Simulation summary

gaseous SnH(OMe), name: hydrido(methoxo)tin
functional: G0W0@ωB97X-D3(BJ)//ωB97X-D3(BJ)
remark: not checked against measurements
binding energy of the occupied level numbered 2 from the HOMO, degenerate sets counted once: 10.5 eV
binding energy of the occupied level numbered 3 from the HOMO, degenerate sets counted once: 13.5 eV
binding energy of the occupied level numbered 4 from the HOMO, degenerate sets counted once: 14.9 eV
binding energy of the occupied level numbered 5 from the HOMO, degenerate sets counted once: 15.1 eV
binding energy of the occupied level numbered 6 from the HOMO, degenerate sets counted once: 16.5 eV
binding energy of the occupied level numbered 7 from the HOMO, degenerate sets counted once: 21.8 eV

gaseous GaMe2(iBu), name: isobutyldimethylgallium
functional: G0W0@ωB97X-D3(BJ)//ωB97X-D3(BJ)
remark: not checked against measurements
binding energy of the occupied level numbered 2 from the HOMO, degenerate sets counted once: 9.7 eV
binding energy of the occupied level numbered 3 from the HOMO, degenerate sets counted once: 11.7 eV
binding energy of the occupied level numbered 4 from the HOMO, degenerate sets counted once: 11.7 eV
binding energy of the occupied level numbered 5 from the HOMO, degenerate sets counted once: 12.3 eV
binding energy of the occupied level numbered 6 from the HOMO, degenerate sets counted once: 13.1 eV
binding energy of the occupied level numbered 7 from the HOMO, degenerate sets counted once: 13.6 eV

gaseous AlMe2(tBu), name: (tert-butyl)dimethylaluminium
functional: G0W0@ωB97X-D3(BJ)//ωB97X-D3(BJ)
remark: not checked against measurements
binding energy of the occupied level numbered 2 from the HOMO, degenerate sets counted once: 10.1 eV
binding energy of the occupied level numbered 3 from the HOMO, degenerate sets counted once: 11.6 eV
binding energy of the occupied level numbered 4 from the HOMO, degenerate sets counted once: 12.5 eV
binding energy of the occupied level numbered 5 from the HOMO, degenerate sets counted once: 13.0 eV
binding energy of the occupied level numbered 6 from the HOMO, degenerate sets counted once: 13.5 eV
binding energy of the occupied level numbered 7 from the HOMO, degenerate sets counted once: 13.8 eV

gaseous GaH(NH2)2, name: diamidohydridogallium
functional: G0W0@ωB97X-D3(BJ)//ωB97X-D3(BJ)
remark: not checked against measurements
binding energy of the occupied level numbered 2 from the HOMO, degenerate sets counted once: 10.2 eV
binding energy of the occupied level numbered 3 from the HOMO, degenerate sets counted once: 11.7 eV
binding energy of the occupied level numbered 4 from the HOMO, degenerate sets counted once: 12.9 eV
binding energy of the occupied level numbered 5 from the HOMO, degenerate sets counted once: 16.0 eV
binding energy of the occupied level numbered 6 from the HOMO, degenerate sets counted once: 16.4 eV
binding energy of the occupied level numbered 7 from the HOMO, degenerate sets counted once: 25.0 eV

gaseous InH2(OH), name: dihydrido(hydroxo)indium
functional: G0W0@ωB97X-D3(BJ)//ωB97X-D3(BJ)
remark: not checked against measurements
binding energy of the occupied level numbered 2 from the HOMO, degenerate sets counted once: 11.0 eV
binding energy of the occupied level numbered 3 from the HOMO, degenerate sets counted once: 11.5 eV
binding energy of the occupied level numbered 4 from the HOMO, degenerate sets counted once: 13.9 eV
binding energy of the occupied level numbered 5 from the HOMO, degenerate sets counted once: 15.9 eV
binding energy of the occupied level numbered 6 from the HOMO, degenerate sets counted once: 24.9 eV
binding energy of the occupied level numbered 7 from the HOMO, degenerate sets counted once: 29.7 eV

gaseous In(hmds), name: (bis(trimethylsilyl)amido)indium
functional: G0W0@ωB97X-D3(BJ)//ωB97X-D3(BJ)
remark: not checked against measurements
binding energy of the occupied level numbered 2 from the HOMO, degenerate sets counted once: 8.6 eV
binding energy of the occupied level numbered 3 from the HOMO, degenerate sets counted once: 10.5 eV
binding energy of the occupied level numbered 4 from the HOMO, degenerate sets counted once: 10.6 eV
binding energy of the occupied level numbered 5 from the HOMO, degenerate sets counted once: 11.2 eV
binding energy of the occupied level numbered 6 from the HOMO, degenerate sets counted once: 11.5 eV
binding energy of the occupied level numbered 7 from the HOMO, degenerate sets counted once: 12.3 eV

gaseous InF3(NCMe), name: (acetonitrile)trifluoroindium
functional: G0W0@ωB97X-D3(BJ)//ωB97X-D3(BJ)
remark: not checked against measurements
binding energy of the occupied level numbered 2 from the HOMO, degenerate sets counted once: 13.2 eV
binding energy of the occupied level numbered 3 from the HOMO, degenerate sets counted once: 13.9 eV
binding energy of the occupied level numbered 4 from the HOMO, degenerate sets counted once: 14.8 eV
binding energy of the occupied level numbered 5 from the HOMO, degenerate sets counted once: 14.8 eV
binding energy of the occupied level numbered 6 from the HOMO, degenerate sets counted once: 17.4 eV
binding energy of the occupied level numbered 7 from the HOMO, degenerate sets counted once: 17.8 eV

gaseous [AlBr3]2, name: aluminium tribromide dimer
functional: G0W0@ωB97X-D3(BJ)//ωB97X-D3(BJ)
remark: not checked against measurements
binding energy of the occupied level numbered 2 from the HOMO, degenerate sets counted once: 11.2 eV
binding energy of the occupied level numbered 3 from the HOMO, degenerate sets counted once: 11.5 eV
binding energy of the occupied level numbered 4 from the HOMO, degenerate sets counted once: 11.9 eV
binding energy of the occupied level numbered 5 from the HOMO, degenerate sets counted once: 12.5 eV
binding energy of the occupied level numbered 6 from the HOMO, degenerate sets counted once: 12.8 eV
binding energy of the occupied level numbered 7 from the HOMO, degenerate sets counted once: 13.6 eV